formula & symmetry & system & theory & remark & result \\
\hline
monoclinic Ta$_2$PdSe$_6$ & C2/m, no. 12 & holes in the valence band & HSE06 + spin-orbit coupling & - & Seebeck coefficient (1e+18 cm⁻³ doping, 300 K) -12 μV/K; Seebeck coefficient (1e+19 cm⁻³ doping, 300 K) -12 μV/K; Seebeck coefficient (1e+20 cm⁻³ doping, 300 K) -9 μV/K; Seebeck coefficient (1e+21 cm⁻³ doping, 300 K) 3 μV/K \\
orthorhombic YZnInSe$_3$ & Cmcm, no. 63 & holes in the valence band & r2SCAN + spin-orbit coupling & - & Seebeck coefficient (1e+18 cm⁻³ doping, 300 K) 509 μV/K; Seebeck coefficient (1e+19 cm⁻³ doping, 300 K) 312 μV/K; Seebeck coefficient (1e+20 cm⁻³ doping, 300 K) 131 μV/K; Seebeck coefficient (1e+21 cm⁻³ doping, 300 K) 22 μV/K \\
defect chalcopyrite cadmium gallium sulfide & I$\bar{4}$, no. 82 & electrons as charge carriers & r2SCAN + spin-orbit coupling & - & Seebeck coefficient (1e+18 cm⁻³ doping, 300 K) -311 μV/K; Seebeck coefficient (1e+19 cm⁻³ doping, 300 K) -134 μV/K; Seebeck coefficient (1e+20 cm⁻³ doping, 300 K) -36 μV/K \\
α-bismuth triselenide & - & electrons as charge carriers & r2SCAN + spin-orbit coupling & The undoped crystal's own electrons and holes change the coefficient by 10 μV/K or more up to 10¹⁸ per cm³ at 300 K, up to 10¹⁹ at 600 K and up to 10¹⁹ at 900 K, and the second set's often at heavier doping and lower temperature too. Those values hang on the gap, and on giving electrons and holes the same relaxation time. r2SCAN usually makes a gap too narrow. HSE06 gives these bands a gap of 0.09 eV & Seebeck coefficient (1e+18 cm⁻³ doping, 300 K) -157 μV/K; Seebeck coefficient (1e+19 cm⁻³ doping, 300 K) -99 μV/K; Seebeck coefficient (1e+20 cm⁻³ doping, 300 K) -47 μV/K \\